1. N on O's site near the interface of amorphous Al2O3 on amorphous InGaZn4O7, 2.3 Å into the amorphous Al2O3 from interface 1, at a site bonded to 4 Al: r2SCAN (remark: one site in one model; the same calculation in HSE06 missed its lab check) Hubbard U of the defect level, U_eff, with q = 0 as the middle charge state 0.55 eV
2. Nb4N3 (space group I4/mmm), interstitial F, another low site, F next to 6 Nb and 5 N, 1.90 Å from the nearest ideal Nb site: RPBE on rescaled r2SCAN geometries (remark: not checked against measurements; the lowest interstitial has a host atom off its site, which may take a high barrier to reach) relative energy E$_{rel}$ with respect to the site most favoured by r2SCAN (F with 6 Nb and 6 N neighbours, host N pushed off its lattice site, no zero-point correction) 0.29 eV
3. cubic OsAl (space group Pm$\bar{3}$m), freestanding NW (wire axis ∥ [110], D = 0.57 nm), 8 atoms per unit cell, composition Al$_4$Os$_4$: r2SCAN (remark: partly reconstructed from the ideal cut) smeared DOS at E$_F$ (Fermi level inside the gap) 0.146 states/(eV atom)
4. dissociation of adsorbed RhCl3 into adsorbed RhCl2 and Cl on C2H5-precovered Al/Rh-terminated RhAl(110) (4.9 C2H5/nm²), simulation cell of 1.01 nm² in the surface plane: harmonic transition-state theory on rev-vdW-DF2 (remark: this method missed its lab check on clean surfaces' barriers; the layer rearranges into a higher form than its reference, and a lower one may exist; may be too fast, as any rise to the separated fragments isn't counted; further bonds break past the saddle) log10 of the rate constant of the forward reaction in s⁻¹ at 200 °C 9.1, log10 of the rate constant of the forward reaction in s⁻¹ at 300 °C 9.9, log10 of the rate constant of the forward reaction in s⁻¹ at 400 °C 10.5, decadic logarithm of the reactive sticking coefficient at 300 °C in the absence of blocking by the layer 0.0
5. baddeleyite-type HfO$_2$, Sc-on-Hf substitution paired with Cu at an interstitial site, charge -1, spin 1/2, about C1 symmetry, nucleus: Sc with 7 O at 2.11 to 2.31 Å and 1 Cu at 2.58 Å, part of the defect, 2.58 Å from the atom with the most spin: HSE06 (remark: not checked against measurements; this charge is never the stable one; the sign means little, as η is near 1) ⁴⁵Sc quadrupolar coupling constant C$_Q$ 10.5 MHz, EFG asymmetry parameter η 0.92
6. amorphous SiOCN containing 11 atomic percent hydrogen (modeled as Si$_{40}$O$_{40}$N$_{18}$C$_{10}$H$_{14}$), reaction Si-C + HCl → Si-Cl + H-C of one molecule with one Si-C bond, 3-bond average, typical sites: rev-vdW-DF2 on r2SCAN+rVV10 geometries (remark: the same calculation in r2SCAN+rVV10 missed its lab check on reaction energies; the glass is a bond-switching model; many such bonds gave no path) reaction energy relative to the gas-phase molecule and the pristine glass (negative = exothermic) 0.01 eV
7. splitting of surface-bound HI into hydrogen and iodine adatoms on the (0001) face of ruthenium already carrying 2.9 CH$_2$CHCH$_2$ per square nanometer, lateral cell area: 1.02 nm²: harmonic transition-state theory on optB88-vdW//rev-vdW-DF2 (remark: the same calculation in rev-vdW-DF2 missed its lab check on clean surfaces' barriers; any barrier to entering the layer is left out) decadic logarithm of the reactive sticking coefficient at 300 °C in the absence of blocking by the layer 0.0
8. reaction Al(MeCp)I2* → AlI2* + (MeCp)* on Al-terminated D023-ZrAl3(110): harmonic transition-state theory on rev-vdW-DF2 (remark: this method missed its lab check on barriers) log10 of the rate constant of the forward reaction in s⁻¹ at 200 °C 11.1, log10 of the rate constant of the forward reaction in s⁻¹ at 300 °C 11.4, log10 of the rate constant of the forward reaction in s⁻¹ at 400 °C 11.6, 300 °C reverse rate constant per site at unit coverages, log10(k/s⁻¹) 9.5, log10 of the reactive uptake coefficient per gas-surface collision at T = 300 °C 0.0
9. Zn–F bond scission of ZnF* to Zn* + F* over Pt(111): harmonic transition-state theory on rev-vdW-DF2 (remark: this method missed its lab check on barriers) log10 of the rate constant of the forward reaction in s⁻¹ at 200 °C -1.4, log10 of the rate constant of the forward reaction in s⁻¹ at 300 °C 0.9, log10 of the rate constant of the forward reaction in s⁻¹ at 400 °C 2.5, 300 °C reverse rate constant per site at unit coverages, log10(k/s⁻¹) 11.6
10. amorphous oxide with a metal composition of In:Ga:Zn = 10:1:1, O atom (bonded to 4 In; 2.78 Å from the defect) at interstitial H (charge +1; as a hydroxyl; nearest metals Zn at 2.5 Å, In at 2.7 Å, In at 2.8 Å, In at 2.8 Å and In at 3.4 Å): r2SCAN (remark: such values missed their lab check; a learned potential made the glass) ¹⁷O quadrupolar coupling constant C_Q 3.15 MHz, EFG asymmetry parameter η 0.20
11. SiO2 on Si3N4, Si atom (bonded to 4 N at 1.71 to 1.84 Å; 3.1 Å from the defect's centre; 6.9 Å into the amorphous Si3N4 from the other interface) at an N vacancy (charge -2; spin moment 1 μB; 4.6 Å into the amorphous Si3N4 from the interface) in a stack: HSE06 (remark: one small model of the interface; atoms move off their sites) IAO partial charge on Si in the ground state 1.50 e
12. As$_2$Se$_3$ glass, one CH4 molecule, static geometry at the minimum-energy site of one simulation cell, centre 2.57 Å from the closest atom of the guest-free glass, closest contact H···Se = 2.80 Å: r2SCAN+rVV10 (remark: a learned potential made the glass) rigid-host harmonic frequency ω of guest mode 7 (in descending order of frequency) 1300 cm^-1, rigid-host harmonic frequency ω of guest mode 8 (in descending order of frequency) 1300 cm^-1, rigid-host harmonic frequency ω of guest mode 9 (in descending order of frequency) 1290 cm^-1, rigid-host harmonic frequency ω of guest mode 10 (in descending order of frequency) 270 cm^-1, rigid-host harmonic frequency ω of guest mode 11 (in descending order of frequency) 270 cm^-1, rigid-host harmonic frequency ω of guest mode 12 (in descending order of frequency) 180 cm^-1
13. Si$_2$H$_6$ on Si(111) whose top Si atoms each carry one Cl, coverage 0.87 per nm², reacted: split into SiH3 (on Si) and SiH3Cl (with Cl from the surface, unbound), 1 Si-Si bond opened: ωB97M-V//r2SCAN+rVV10 (remark: not checked against measurements; other products may be lower) reactive adsorption energy relative to the gas-phase molecule (negative = exothermic) -0.60 eV
14. α-Si$_3$N$_4$, Y-on-Si substitution, Wyckoff 6c, CN = 4 (N), d$_{avg}$ = 1.74 Å: DD-RSH-CAM nearest-neighbor Y-N distance (charge state -3) 2.10 Å, off-center displacement of Y (charge state -3) 0.25 Å
15. Cu(acac)2(g) + NH$_2$(g) → Cu(CH$_3$C(O)CHC(CH$_2$)O)(acac)(g) + NH$_3$(g), acac: acetylacetonate: ωB97X-D3(BJ) reaction entropy ΔS$_r$ (298 K, 1 bar) 3.6 J/(mol K), change in zero-point energy on reaction 5.2 kJ/mol
16. antipolar orthorhombic (Pbca) ZrO2 with Sc on 12.5% of the cation sites and compensating vacancies on 3.12% of the O sites, clamped to the polar phase's (001) plane at 0% biaxial strain, in its own lowest orientation, one quasi-random Zr28Sc4O62 cell: r2SCAN+rVV10 cell volume divided by the number of cation sites 33.75 Å3, average in-plane stress (positive = tensile, negative = compressive) 1.6 GPa
17. protonolysis reaction SiH(OCH$_3$)$_3$(g) + H$_2$(g) → SiH$_2$(OCH$_3$)$_2$(g) + CH$_3$OH(g): ωB97M-V//ωB97X-D3(BJ) transmission coefficient κ (Eckart tunneling, highest TS, 100 °C) 2.6, transmission coefficient κ (Eckart tunneling, highest TS, 200 °C) 1.7, transmission coefficient κ (Eckart tunneling, highest TS, 300 °C) 1.4, transmission coefficient κ (Eckart tunneling, highest TS, 400 °C) 1.3
18. Mg substituted at the Ru position in non-crystalline Ru$_{72}$B$_{28}$, site-averaged: r2SCAN (remark: this method missed its lab check; a learned potential made the glass; some hops differ from the host atom's; only 1 site gave a value; sites were chosen for an easy hop of the host's atom) activation energy offset from ruthenium self-diffusion by vacancy hopping (migration energy difference minus vacancy binding energy) -1.57 eV
19. hexagonal V$_2$AlC (space group P6$_3$/mmc), one B atom captured by the V monovacancy, B coordinated by 3 C, vacancy formation energy included, B from B$_2$H$_6$ releasing H$_2$, removed V referenced to elemental V: RPBE on rescaled r2SCAN geometries (remark: not checked against measurements) solution energy E$_{sol}$ excluding zero-point energy 3.60 eV, energy of solution corrected for zero-point vibrations using r2SCAN frequencies 3.28 eV
20. Ge–H bond oxidation in GeH(GeH$_3$)(OH)-H (germanium cluster model) by aqueous H$_2$O$_2$, extra explicit H2O: 3, etchant: 1 M, path: alternative to the lowest found, mechanism: one-step oxidation: ωB97M-V/SMD//B3LYP-D4 (remark: this method missed its lab check; probably too high, as this functional overestimates saddles with a long O-O bond; ωB97M-V's barriers for Ge and SiGe are far above those from measured etch rates) largest free energy barrier at 25 °C measured from the reactants or any preceding minimum 159.7 kJ/mol
21. α-cristobalite SiO$_2$(101) surface with 4.9 single silanol groups per nm², band of the Si-O stretch of OH bonded to Hf and Si (one mode per cell) at the reacting site before the step O-HfCl3* + H2Se → O-HfCl2(SeH)* + HCl (earlier: HfCl4 binds at O-H and loses Cl as HCl), A$_{cell}$ = 1.6 nm²: HSE06-D3(BJ) mean bond length ⟨r⟩ of the stretching bonds 1.672 Å
22. RuTi (space group Pm-3m), Sn on Ti's site: optB86b-vdW on r2SCAN geometries (remark: not checked against measurements) Sn impurity formation energy, referenced to bulk Sn and bulk Ti 0.98 eV
23. the reaction Al(N(CH3)2)2(EtCp)* → Al(N(CH3)2)2* + (EtCp)* on Al-terminated NiAl(100): harmonic transition-state theory on optB88-vdW//rev-vdW-DF2 (remark: the same calculation in rev-vdW-DF2 missed its lab check on barriers; an adsorbate's ring lies on the surface, and has nearly left its metal; the barrier may be far too high, as the path may not begin at the reactant's lowest pose; an earlier saddle may be higher; no saddle was found on the path) log10 of the rate constant of the forward reaction in s⁻¹ at 200 °C 10.1, log10 of the rate constant of the forward reaction in s⁻¹ at 300 °C 11.2, log10 of the rate constant of the forward reaction in s⁻¹ at 400 °C 12.1
24. amorphous TeO2, reaction Te-O + HF → Te-F + H-O of one molecule with one Te-O bond, at one 1.99 Å bond picked as typical, with the attacked Te bonded to 4 O, and the leaving O to 2 Te at an angle of 126° to the bond: PBE0-D3(BJ) on r2SCAN+rVV10 geometries (remark: the same calculation in r2SCAN+rVV10 missed its lab check on reaction energies; a learned potential made the glass; other bonds change too; the molecule splits at another bond first; the attacked bond doesn't fully break) reaction energy relative to the gas-phase molecule and the pristine glass (negative = exothermic) 0.49 eV
25. the reaction Ti(N(CH3)2)3(Cp)* → Ti(CH3NCH2)(N(CH3)2)2(Cp)* + H* on N/Ti-terminated TiN(100): RPBE//rev-vdW-DF2 (remark: the barrier may be too low, as DFT didn't follow the whole path; the reactant is unbound in this method, so this means little) reaction barrier measured from the adsorbed reactant 1.03 eV
26. In dangling bond (back-bonded to two P and one O) near the HfO$_2$/In-terminated InP(001) interface, 1.0 Å from interface 2 on the InP side, bottom cation-terminated InP(001) surface in contact with HfO$_2$: r2SCAN (remark: one site in one model; one charge is only metastable; the carrier is trapped on other atoms nearby; a charge may be bound only by the small cell; the same calculation in HSE06 failed its lab check on Si and SiC) +1/0 trap level above the InP valence band edge 1.56 eV, 0/-1 trap level above the InP valence band edge 1.53 eV
27. a-InGaZnO$_4$ (6.9 OH/nm²), band of the bend of NH bonded to C and Si (mixed with the antisymmetric deformation of CH3 bonded to C; the higher in wavenumber of 2 such; one mode per cell) at the reacting site before the step O-H* + O-SiH2(NHtBu)* → (O)2SiH2* + tBuNH2 (earlier: SiH2(NHtBu)2 binds at O-H and loses NHtBu as tBuNH2), A$_{cell}$ = 1.2 nm²: PBEsol (remark: not checked against measurements; one small patch, and a learned potential made the glass) integrated IR absorption intensity per cell, polarised along the surface normal 0.2 km/mol
28. gaseous MnH(CO)2, name: dicarbonylhydridomanganese: binary-encounter-Bethe (BEB) theory on G0W0 levels//ωB97X-D3(BJ) (remark: not checked against measurements; a ground state's spin is unsure) ionization rate constant K$_{iz}$ for Maxwellian electrons at T$_e$ = 2 eV 5.6e-16 m³/s, ionization rate constant K$_{iz}$ for Maxwellian electrons at T$_e$ = 3 eV 3.1e-15 m³/s, ionization rate constant K$_{iz}$ for Maxwellian electrons at T$_e$ = 5 eV 1.6e-14 m³/s, ionization rate constant K$_{iz}$ for Maxwellian electrons at T$_e$ = 10 eV 7.2e-14 m³/s
29. the gas-phase protolysis Ir(acac)(CO)2 + CH3CH(CH3)OH → Ir(CH3CH(CH3)O)(CO)2 + Hacac, Hacac: acetylacetone (enol), acac: acetylacetonate: ωB97X-D3(BJ) reaction entropy ΔS$_r$ (298 K, 1 bar) 32.3 J/(mol K), change in zero-point energy on reaction -1.9 kJ/mol
30. alpha-Al2O3 (space group R-3c), Ir on Al's site, charge -3, spin 1/2, about C1 symmetry, nucleus: Ir with 3 O at 1.98 to 2.25 Å, part of the defect and with the most spin: r2SCAN on HSE06 geometries (remark: transition-metal guests' couplings missed their lab check; this charge is never the stable one; the orbital term is left out, and may be large; the isotropic part lacks core polarization; in a test radical the isotropic part was over 25% off the all-electron value) anisotropic ¹⁹³Ir hyperfine constant b (A∥ = a + 2b) -13.3 MHz
31. amorphous oxide with a metal composition of In:Ga:Zn = 5:1:6, Zn atom (bonded to 4 O; 3.02 Å from the defect) at an O vacancy holding one H (charge -1; as H on metal; the missing O was bonded to 4 In; nearest metals In at 1.5 Å, In at 2.1 Å, In at 2.2 Å, In at 2.5 Å and Zn at 3.7 Å): r2SCAN (remark: such values missed their lab check; a learned potential made the glass; it may ionize in a larger cell; metals trap two of the electrons, and in HSE06 such forms are almost never as stable as charge +1) ⁶⁷Zn quadrupolar coupling constant C_Q 19.3 MHz, EFG asymmetry parameter η 0.89
32. Ir(111)-(2×2)-O (θ = 1/4, fcc sites), surface O atom (bonded to Ir, and to Ta of the adsorbate; 0.7 Å above the adsorbate-free surface's top heavy atom) beside intact adsorbed TaF5, surface coverage 0.98 nm⁻²: r2SCAN ΔSCF on r2SCAN+rVV10 geometries (remark: its lab check passed, but had no case like this; a bond of the surface opens) O 1s core-level binding energy (CLBE, Fermi-level reference, aligned to one measured peak) 529.16 eV